crystal & symmetry & case & functional & remark & result \\
\hline
Al(C$_{2}$H$_{5}$)I$_{2}$(ads) on Al-terminated CuAl$_{2}$(001), θ phase & - & - & detailed balance with unit sticking on r²SCAN+rVV10//rev-vdW-DF2 & the same calculation in rev-vdW-DF2 missed its lab check on binding energies & log10 k$_{des}$ (s⁻¹) at 200 °C -2.4; log10 k$_{des}$ (s⁻¹) at 300 °C 1.1; log10 k$_{des}$ (s⁻¹) at 400 °C 3.5 \\
atomic hydrogen adsorbed on iridium (111) with boron preadsorbed at 23.6 atoms/nm² & - & in-plane cell area 1.61 nm² & r²SCAN+rVV10//rev-vdW-DF2 & the same calculation in rev-vdW-DF2 missed its lab check on clean surfaces; the search may have missed a lower arrangement of the layer & E$_{form}$ (ref. H$_{2}$(g)) -0.89 eV \\
ZnInGaO4 & R3m & S on O's site, on the 3a site with 1 Ga + 3 Zn neighbours at a mean 1.98 Å & r²SCAN with HSE06 band edges & a further charge may be stable & maximum stable charge state 6 e; lowest value of q among the stable charge states 0.00 e \\
N interstitial at the Σ5 (310)[001] symmetric tilt grain boundary in CsCl-type IrAl & - & one solute per 0.85 nm² of boundary area & r²SCAN & not checked against measurements & Rice-Wang embrittlement energy per solute atom, signed negative for embrittlers and positive for cohesion enhancers, solute not redistributed after cleavage 0.33 eV; change in work of separation per unit area (solute left in its as-cleaved position) 0.06 J m⁻²; free-surface segregation energy from an interstitial site in bulk IrAl (negative if bound), solute left where the cleavage finds it -2.64 eV \\
substitutional Rh on the Ti site in amorphous TiN & - & mean of the per-site values & RPBE on r²SCAN geometries & not checked against measurements; a learned potential made the glass & substitutional energy with respect to bulk rhodium and bulk titanium 2.70 eV \\
4-cation-layer unsupported (101) slab of polar Pmn2_1 HfO$_{2}$ & - & indexed with a = 3.4 Å, b = 5.1 Å, c = 3.8 Å, no adsorbates, positive and negative faces defined by the polarization of the unrelaxed slab & r²SCAN+rVV10 & not checked against measurements; the film left that phase as it relaxed, and what it became depends on the search & slab energy in excess of the bulk crystal divided by the total area of both surfaces 1.720 J m⁻²; relative energy with the bulk monoclinic (P21/c) phase set to zero 811.2 meV per cation; vacuum level of the positively polarized surface relative to the negatively polarized surface 0.00 eV \\
surface reaction CH$_{2}$NC(CH$_{3}$)NC_ads → CHNC(CH$_{3}$)NC_ads + H_ads on single-crystal Ru(10$\bar{1}$5) & - & - & optB88-vdW//rev-vdW-DF2 & the same calculation in rev-vdW-DF2 missed its lab check & activation barrier relative to the adsorbed reactant 0.70 eV \\
Rh(CH$_{2}$CHCH$_{2}$)* → Rh* + CH$_{2}$CHCH$_{2}$* on the Al/Rh-terminated (110) surface of RhAl & - & - & harmonic transition-state theory on RPBE//rev-vdW-DF2 & DFT didn't follow the whole path & log10(k$_{f}$/s⁻¹) at 200 °C -0.5; log10(k$_{f}$/s⁻¹) at 300 °C 1.9; log10(k$_{f}$/s⁻¹) at 400 °C 3.5; log10 of the reverse rate coefficient in s⁻¹ per surface site at 300 °C, for unit coverages of the reacting species 6.2 \\
unsaturated Ge bond with Ge_2Si back-bonds near the SiO$_{2}$/Si$_{0.25}$Ge$_{0.75}$(001) interface, Si$_{0.25}$Ge$_{0.75}$ being strain-free & - & within Si$_{0.25}$Ge$_{0.75}$, 0.5 Å from interface no. 2 & HISS & one site in one model; one charge is only metastable; the same calculation in HSE06 failed its lab check on Si and SiC & E$_{t}$ − E$_{v}$ (+1/0), Si$_{0.25}$Ge$_{0.75}$ -0.32 eV \\
Cu & Fm$\bar{3}$m, #225 & substitutional Ru-Cl pair (both on Cu sites), separated by 4.49 Å, their lattice sites by 4.37 Å, 2 host atoms adjacent to both, 108-site supercell & RPBE on rescaled r²SCAN geometries & the same calculation in r2SCAN missed its lab check on indium's pairs in Cu and Ag; the interaction reaches far, so further shells and periodic images may matter & pair binding energy (positive when binding is favorable) 0.070 eV \\
Si(100)-(2×1) with two H per dimer, one on each dimer atom & - & reaction PCl3 → PCl2* + Cl* (opening one of the surface's Si-Si bonds), A = 1.18 nm² per cell & rev-vdW-DF2//r²SCAN+rVV10 & r2SCAN+rVV10 missed its lab check on barriers & activation energy E$_{a}$ referenced to the adsorbed state 1.47 eV; E$_{TS}$ relative to the separated reactants 1.15 eV \\
free pair of neutral zinc and krypton atoms & - & pair energy minus the sum of the isolated-atom energies, lowest state found & scalar-relativistic CCSD(T) & not checked against measurements & V(r = 0.8 Å) 317.6 eV; V(r = 0.9 Å) 190.3 eV; V(r = 1 Å) 119.7 eV; V(r = 1.1 Å) 78.03 eV; V(r = 1.2 Å) 52.04 eV; V(r = 1.3 Å) 35.20 eV \\